{"formula": "diffusion of Zn through the fcc Cu lattice", "xc": "GGA-PBEsol", "remark": "the same calculation in r2SCAN missed its lab check", "overall diffusion activation energy (migration plus any defect formation) [eV]": 2.01}
{"formula": "B diffusion along the Σ3 (111)[1-10] symmetric tilt grain boundary in bcc Mo", "xc": "r²SCAN", "remark": "this method missed its lab check", "activation enthalpy of diffusion in the [1-10] direction, including any defect formation enthalpy [eV]": 1.87, "activation enthalpy of diffusion in the [11-2] direction, including any defect formation enthalpy [eV]": 1.91, "minimum activation energy over directions, referenced to bulk diffusion [eV]": 0.58, "minimum Qgb plus segregation energy, relative to lattice diffusion [eV]": -2.26}